Computed values

[PBEsol] C4 Ti2 V1 Zr1 in C2/m, monoclinic, -2.4% biaxial strain parallel to (001): V/N = 10.0 Å³/atom
[SevenNet-l3i5 (machine-learned potential)] P4 Pd1 Sn3 in Pmm2, orthorhombic: V/N = 25.1 Å³/atom
[PBEsol] Mg1 Pd4 Sb3 Sr2 in P4̄m2, tetragonal, +3.6% biaxial strain parallel to (100): V/N = 23.1 Å³/atom
[vdW-DF2] N1 Si3 in Cmmm, orthorhombic, at p = 4.5 GPa: V/N = 23.7 Å³/atom
[r2SCAN] Cd1 Cs2 Se3 Sn1 Te1 in Cm, monoclinic: V/N = 35.9 Å³/atom
[PBEsol] Bi1 Cs1 Ge1 I6 in P312, trigonal: V/N = 49.1 Å³/atom
[PET-OMat-S (machine-learned potential)] Ir1 Mo2 Pt5 in Amm2, orthorhombic, +1% biaxial strain parallel to (001): V/N = 15.5 Å³/atom
[WC] Ca1 Li2 Nb2 O7 in I4/mmm, tetragonal: V/N = 11.6 Å³/atom
[PET-OMat-S (machine-learned potential)] Be1 Ge1 Te4 Tl2 in Fmm2, orthorhombic: V/N = 30.8 Å³/atom
[HSE06] BaAg2AlTe4 in I-42m: V/N = 32.0 Å³/atom
[LDA] ordered Mg₀.₂₅Hg₀.₇₅Te in R3m, rhombohedral: V/N = 33.4 Å³/atom
[PBEsol+D3(BJ)] O2 Sb2 Se1 in Immm, orthorhombic: V/N = 20.0 Å³/atom
[WC] MgZn2Bi2 in P-3m1: V/N = 24.9 Å³/atom
[r2SCAN] Ca1 Mg1 Rb2 Sb2 in P4̄m2, tetragonal, +0.5% uniaxial strain parallel to [001]: V/N = 37.6 Å³/atom
[GAM] ordered In₀.₈Al₀.₂P₀.₈Sb₀.₂ in Imm2, orthorhombic: V/N = 27.0 Å³/atom
[HSE06] Br1 Cs2 F3 Pd1 in Amm2, orthorhombic: V/N = 27.4 Å³/atom